formula; space group; functional; result
NiIr4CuGa2; #123; r²SCAN; "m(Ni) 1.15 μB; m(Ir) 0.25 μB"
V2CrMn3; P4/mmm; r²SCAN; "m(V) -2.10 μB; m(Cr) -2.98 μB"
TaMoO4; #109; r2SCAN+U; m(Mo) 0.56 μB
Cu3Cr2O8; #2; r2SCAN+U; m(Cr) -0.66 μB
TlPu2Br6; #162; r2SCAN+U; m(Pu) 5.21 μB
Y4Sn2Sb; #122; r²SCAN; "m(Y) 0.13 μB; m(Sn) -0.05 μB; m(Sb) -0.03 μB"
EuBr2·H2O; Pnma; r²SCAN; m(Eu) 6.83 μB
CaLa2Co9; R-3m; r²SCAN; "m(Ca) -0.14 μB; m(La) -0.34 μB"